{"formula": "Ti4TaC2N3", "sg": "R3m", "xc": "DFT (r2SCAN)", "density [g/cc]": 7.258, "average nearest-neighbor distance [Å]": 2.140, "unit-cell edge length a [Å]": 3.053, "lattice parameter c [Å]": 37.28, "mean distance d_avg of the 6 nearest atoms from the Ta site [Å]": 2.186}